Simulation summary

According to r2SCAN meta-GGA, an O atom (bonded to 4 In at 2.13 to 2.30 Å) in indium gallium oxide (amorphous, 3 In per 1 Ga) (undefected host, quenched structure no. 5) (remark: such values missed their lab check; a learned potential made the glass) has a NQCC C_Q for ¹⁷O of -2.29 MHz and an asymmetry parameter η of the electric field gradient tensor of 0.39.
At the r2SCAN+rVV10 level, the band of the Si-O stretch of O bonded to Si and two Zr (mixed with the skeletal bend at Si bonded to three C and O; one mode per cell) at the reacting site after the step O-H* + SiMe3(NMe2) → O-SiMe3* + HNMe2 on hydroxylated (001) face of monoclinic-phase ZrO2 with bridge-bonded OH at an areal density of 7.5 nm⁻² (lateral cell size 1.1 nm²) (remark: the product may have lower forms) shows an avg. bond length (stretching bonds) of 1.662 Å, an interatomic force constant along the bond axis, from the Cartesian Hessian of 20.3 eV/Å² and a share of the assigned vibration in the band of 59 %.
According to r2SCAN meta-GGA, rhombohedral GeTe (R3m) (polar rhombohedral structure, in biaxial tension in (0001), equal strains in the plane, free along its normal) (remark: past the first instability in r2SCAN) has a strain along the plane normal under 15% biaxial strain of -19.4 % and a strain along the plane normal under 16% biaxial strain of -20.5 %.
At the r2SCAN on r2SCAN+rVV10 geometries level, 2H-WSe2 (P63/mmc) with Br on 1% of the Se sites (3.2×10²⁰ cm⁻³) (bulk layered crystal, periodic array of neutral dopants, at the undoped r2SCAN+rVV10 lattice, no spin-orbit coupling) (remark: the same calculation in HSE06 missed its lab check) shows an optical effective mass for the same electron doping modeled by a rigid Fermi-level shift in the undoped host of 0.544 m₀ and an unscreened Drude plasma frequency of the pure host with equivalent rigid-band electron doping of 0.904 eV.
At the RPBE//rev-vdW-DF2 level, decomposition of adsorbed CHCCH(CH)O to adsorbed CHCHO and adsorbed CHC on the Rh(100) surface shows a forward activation barrier from the adsorbed reactant of 0.62 eV.
According to rev-vdW-DF2 on r2SCAN+rVV10 geometries, one N2 molecule in amorphous SiO_x (x = 1.5) in a supercell of composition Si44O66 (most favorable site in one cell, center to nearest glass atom 3.29 Å before insertion, shortest contact after insertion 3.18 Å for N–O) (remark: not checked against measurements; the glass is a bond-switching model) has a binding energy of the dissolved species in the host (free gas as zero, negative if bound) of -0.31 eV.
According to r2SCAN meta-GGA, H_i near the Al2SiO5/GaN(0001) interface (z = 5.1 Å into the GaN from interface 2, GaN N face (000-1) against Al2SiO5, coordination 1 N (q = +1) and 3 Ga (q = -1)) (remark: one site in one model; a metastable level in HSE06; the same calculation in HSE06 missed its lab check) has a 0/-1 trap level above the GaN valence band edge of 1.45 eV.
According to harmonic transition-state theory on RPBE//rev-vdW-DF2, the reaction MoO2(acac)2* → MoO2(CH3C(O)CC(CH3)O)(acac)* + H* on Mo(110) precovered with 4.6 O per nm² (1.75 nm² cell, acac: acetylacetonate) (remark: may be too fast, as any rise to the separated fragments isn't counted) has a log10 of the forward rate coefficient in s⁻¹ at 200 °C of 7.3, a log10 of the forward rate coefficient in s⁻¹ at 300 °C of 8.3, a log10 of the forward rate coefficient in s⁻¹ at 400 °C of 9.1 and a log10 of the reactive uptake coefficient at 300 °C, excluding site blocking by the layer of 0.0.
According to r2SCAN meta-GGA, an O atom (bonded to 1 In, 1 Ga and 1 Zn; 3.71 Å from the defect) at an O vacancy (charge +2; the missing O was bonded to 1 In and 2 Ga; nearest metals In at 1.9 Å, Ga at 2.5 Å, Ga at 2.6 Å, Ga at 3.0 Å and Ga at 3.3 Å) in In-Ga-Zn oxide (amorphous, 2:3:1 metal atomic ratio) (remark: such values missed their lab check; a learned potential made the glass) has a NQCC C_Q for ¹⁷O of 4.19 MHz and an asymmetry parameter η of the electric field gradient tensor of 0.78.
According to r2SCAN+rVV10, one Cl2 molecule in amorphous SiO2 with one OH group to six Si (modelled as Si36O75H6) (at one cell's bottleneck, centred 0.73 Å from the nearest atom of the undisturbed glass, closest contact Cl to H 2.31 Å, at the transition state) (remark: the glass is a bond-switching model) has a harmonic vibrational frequency of the guest's highest mode with the glass atoms frozen of 550 cm-1, a rigid-host harmonic frequency ω of guest mode 2 (in descending order of frequency) of 170 cm-1, a harmonic wavenumber ν̃ of the 3rd highest guest mode in a rigid glass matrix of 160 cm-1, a harmonic vibrational frequency of the guest's 4th highest mode with the glass atoms frozen of 140 cm-1 and a harmonic vibrational frequency of the guest's 5th highest mode with the glass atoms frozen of 70 cm-1.
At the r2SCAN+rVV10 level, S on O's site near the interface of amorphous HfO2 on monolayer MoS2 (1.2 Å into the amorphous HfO2 from interface 1, at a site bonded to 3 Hf) (remark: one site in one model; includes a wider rearrangement of the stack; the same calculation in HSE06 missed its lab check) shows an effective Hubbard correlation energy U of the defect at charge +1 of -0.65 eV.
At the transition-state theory on HSE06-D3(BJ)//r2SCAN+rVV10 level, the reaction Si3H8(g) → Si2H5* + SiH3* (dissociative adsorption) at the two atoms of one dimer (bare Ge and bare Ge) on otherwise Cl-covered Ge(001)-2×1 (2.56 nm² cell) (remark: r2SCAN+rVV10 missed its lab check on barriers; one fragment hasn't reached its own site) shows a log10[k(300 °C)/s⁻¹], starting from the adsorbed state of 8.2, a log10[k(400 °C)/s⁻¹], starting from the adsorbed state of 8.7 and a log10[k(500 °C)/s⁻¹], starting from the adsorbed state of 9.1.
At the HISS level, interstitial O near the interface of SiO2 on Si0.75Ge0.25(110) strained to Si (Si0.75Ge0.25 side of interface 1, 1.8 Å in, coordinated by 2 Si when charged 0 and by 2 Si when charged -2) (remark: one site in one model; one charge is only metastable; the same calculation in HSE06 missed its lab check) shows a 0/-1 trap level above the Si0.75Ge0.25 valence band edge of 2.88 eV, a 0/-2 trap level above the Si0.75Ge0.25 valence band edge of 2.29 eV and a -1/-2 trap level above the Si0.75Ge0.25 valence band edge of 1.70 eV.
At the r2SCAN-D4/SMD//B3LYP-D4 level, Ge-Si bond breaking by H2O in the water-solvated GeH2(SiH3)-SiH3 cluster model of SiGe (direct pathway with no adduct intermediate, in pure water, 2 extra water molecules treated explicitly) (remark: this method missed its lab check) shows a relative Gibbs energy of the pre-reactive complex (25 °C, separated reactants as zero) of 23.8 kJ/mol, an activation free energy with respect to the isolated reactants at 25 °C (Ge–Si scission with Ge–O formation and H transfer) of 201.7 kJ/mol and a relative free energy of the product complex (PC) at 25 °C, with the sum of the isolated reactants set to zero of 36.9 kJ/mol.
According to DFT (PBEsol), the band of the Si-H stretch of SiH bonded to two Cl and Si (one mode per cell) at the reacting site after the step SiH2Cl2(g) → SiHCl2* + H* (at an adatom and the nearest rest atom (bare Si and bare Si)) on adsorbate-free Si(111)-2×2 surface with adatoms (lateral cell size 1.5 nm²) (remark: the product may have lower forms) has an avg. bond length (stretching bonds) of 1.495 Å.
According to HSE06 hybrid DFT, a pair made of an Al atom occupying an In lattice site and a N atom occupying an O lattice site in c-In2O3 (charge +2, spin 1/2, on the In site with 6 O at a mean 2.19 Å, about C1 symmetry, nucleus: O with 1 N at 1.37 Å and 2 In at 2.28 to 2.36 Å, 1.37 Å from the atom with the most spin) has a Np↑ − Np↓ in the atom's PAW sphere of 0.163 electrons.
According to DFT (PBEsol), the Au_n cluster (n = 6) adsorbed on a 1T-phase SnS2 monolayer (most stable configuration found, no reaction with the surface) (remark: the same calculation in r2SCAN+rVV10 missed its lab check; rests on an intact structure that is metastable against reacting with the surface) has a per-atom dissociation energy of the supported cluster into isolated adatoms of 0.76 eV and an adatom detachment energy (one atom, final state an isolated adatom) of 1.00 eV.
At the PBEsol ΔSCF on r2SCAN+rVV10 geometries level, a Si atom (in ClH2OSi; bonded to H, O and Cl, and to O of the surface) of the adsorbed product of the step O-SiHCl2* + H2O → O-SiHCl(OH)* + HCl (earlier: SiHCl3 binds at O-H and loses Cl as HCl) on non-crystalline InGaZnO4 carrying 6.9 OH per nm² of surface (adsorbed at an areal density of 0.86/nm²) (remark: its lab check passed, but had no case like this; one small patch, and a learned potential made the glass; the surface is metastable, as it has a lower form; the product may have lower forms) shows a binding energy Eb of the silicon 2p3/2 level with respect to the vacuum level of the surface without adsorbates (calibrated to one measured line) of 106.65 eV.
According to r2SCAN+rVV10, the reaction O-H* + GeF4 → O-GeF3* + HF (first ligand exchange) on (101) surface of α-cristobalite SiO2 with 4.9 Q³ silanols per nm² (periodic cell with a 1.63 nm² cross section) (remark: the saddle covers only part of the step) has a TS bond length of the new H-F bond of 1.56 Å, a TS bond length of the new Ge-O bond of 1.82 Å, a TS bond length of the new H-O bond of 1.06 Å, a transition-state O-H bond length, shorter of the two bonds broken of 1.01 Å, a transition-state O-H bond length, longer of the two bonds broken of 1.52 Å and a TS bond length of the scissile Ge-F bond of 1.83 Å.
At the HSE06 at r2SCAN's lattice level, a pair made of a C atom occupying an O lattice site and a C atom occupying an O lattice site in o-HfO2 (Pca2_1) (charge 0, at a 4-fold site of O, C1 symmetry, local vibrational mode: the highest of 2, mainly a stretch of C-C) (remark: its lab check passed, but had no case like this) shows a harmonic vibrational wavenumber of 1403 cm-1.
At the r2SCAN ΔSCF on r2SCAN+rVV10 geometries level, a surface Zn atom (bonded to 2 O, and to 2 Cl of the adsorbate; 1.3 Å above the adsorbate-free surface's top heavy atom) beside the adsorbed product of the step TiCl3* → TiCl2* + Cl* (earlier: TiCl4 dissociates at its bond to Cl) on clean (10-10) surface of wurtzite ZnO (adsorbed at an areal density of 0.75/nm²) (remark: its lab check passed, but had no case like this; the product may have lower forms) shows a Zn 2p3/2 binding energy shift relative to the substrate peak of 1.72 eV, an initial-state component of the Zn 2p3/2 binding energy shift with respect to the substrate line of 1.58 eV and a Zn 2p3/2 final-state shift vs. the substrate line of 0.14 eV.
At the DD-RSH-CAM level, Be on Al's site in YAG (Y3Al5O12) (Ia-3d) (on the 24d site with 4 O neighbours at a mean 1.77 Å) (remark: this method missed its lab check on levels) shows a PL FWHM (300 K, electron capture, initial charge 0) of 0.90 eV.
According to ωB97X-D3(BJ), the transition state of the gas-phase ligand exchange RhH(CO)4 + Ga(CH3)3 → Rh(CH3)(CO)4 + GaH(CH3)2 (singlet path) has a r(Rh–H) for the bond being broken of 2.71 Å, a MBO(Rh–H) for the breaking bond of 0.12, a r(Ga–C) for the bond being broken of 2.15 Å, a MBO(Ga–C) for the breaking bond of 0.66, a forming Rh–C bond length of 2.73 Å and a Mayer bond order of the forming Rh-C bond of 0.31.
According to RPBE//r2SCAN+rVV10, the reaction Fe(CH3COO)* + CH3COOH(g) → Fe(CH3COO)2* + 0.5 H2(g) at the added Fe atom (originally bonded to 4 Fe) on Fe(110) with an adatom (1.44 nm² cell) (remark: not checked against measurements; a state may be metastable) has a reaction energy ΔE for taking up the ligand of -0.79 eV.
At the r2SCAN meta-GGA level, N at a vacancy trap on the B sublattice of hexagonal B2Hf (P6/mmm) (nitrogen with 2 B in its first coordination shell) (remark: rough, from a coarse k-mesh) shows a defect relaxation volume of 0.8 Å^3.
At the r2SCAN meta-GGA level, an O atom (bonded to 3 Ga; 2.96 Å from the defect) at an O vacancy (charge 0; the missing O was bonded to 2 Ga and 1 Zn; nearest metals Zn at 1.3 Å, Ga at 1.5 Å, Ga at 2.9 Å, Ga at 3.2 Å and Ga at 3.3 Å) in amorphous In-Ga-Zn oxide (In:Ga:Zn = 1:4:1) (remark: such values missed their lab check; a learned potential made the glass) shows a NQCC C_Q for ¹⁷O of 6.00 MHz and an asymmetry parameter η of the electric field gradient tensor of 0.35.
According to ωB97M-V/SMD//B3LYP-D4, the oxidation of Si(OH)2F-CH2SiH3 at its Si-C bond by HO2⁻ ion in water (cluster model of SiC or SiCO) (multistep oxidation in 1 M etchant with 3 extra explicit solvent waters) (remark: this method missed its lab check; probably too high, as this functional overestimates saddles with a long O-O bond) has a free-energy barrier height of TS2 vs. free reactants (C–O made, Si–C and O–O broken, H transferred), 25 °C of 110.4 kJ/mol.
At the HSE06 on r2SCAN geometries level, an O atom (bonded to 3 In and 1 Zn at 2.11 to 2.37 Å) in In-Ga-Zn oxide (amorphous, 3:2:1 metal atomic ratio) (undefected host, quenched structure no. 4) (remark: such values missed their lab check; a learned potential made the glass) shows a NQCC C_Q for ¹⁷O of 5.56 MHz.
According to r2SCAN+rVV10, the band of the O-H stretch of weakly hydrogen-bonded OH bonded to two Al (3 modes per cell) at the reacting site after the step O-H* + HfBr4 → O-HfBr3* + HBr on hydroxylated α-Al2O3(0001) (15.3 bridging OH/nm²) (lateral cell size 1.4 nm²) (remark: such values missed their lab check in r2SCAN+rVV10; the product may have lower forms) has an intensity-weighted centroid of the harmonic frequencies of 3693 cm-1 and a harmonic vibrational frequency upon H-to-D isotopic substitution of 2690 cm-1.
At the r2SCAN meta-GGA level, cleavage through a sheet of Cr on Cu sites in the (100) plane of Cu (Fm-3m) (3.92 Cr per nm² or 1 per 4 primitive cells of the plane, neutral cell, cut between atomic planes 1.79 Å apart, with Cr in the crystal before cleaving) shows a q_Bader(Cr) of 0.74 e, a shortest Cr-Cu interatomic distance of 2.527 Å, a μ(Cr) of 3.20 μ_B and a dilation normal to the plane of the sheet of 0.14 Å.
At the r2SCAN+rVV10 level, a C atom (bonded to H, 2 C and Ru; one of 6 alike) of intact adsorbed Ru(EtCp)2 on bare β-Si3N4 (0001) surface (adsorbed at an areal density of 0.67/nm²) (remark: the surface is metastable, as it has a lower form; partly dissociated, with a bond stretched by over 18%) shows an interatomic distance between bonded C and H atoms of 1.09 Å, a min. C-C bond distance of 1.45 Å, a longest C–C bond of 1.56 Å, an interatomic distance between bonded C and Ru atoms of 2.17 Å and a vertical offset Δz from the highest non-H atom of the pre-adsorption surface of 2.1 Å.
At the G0W0@ωB97X-D3(BJ)//ωB97X-D3(BJ) level, gaseous Ga(MeCp) (name: (methylcyclopentadienyl)gallium) (remark: not checked against measurements) shows an EB of occupied level 2 (numbered from the HOMO, degenerate levels grouped) of 8.8 eV, an EB of occupied level 3 (numbered from the HOMO, degenerate levels grouped) of 8.9 eV, an EB of occupied level 4 (numbered from the HOMO, degenerate levels grouped) of 12.5 eV, an EB of occupied level 5 (numbered from the HOMO, degenerate levels grouped) of 12.8 eV, an EB of occupied level 6 (numbered from the HOMO, degenerate levels grouped) of 13.4 eV and an EB of occupied level 7 (numbered from the HOMO, degenerate levels grouped) of 13.9 eV.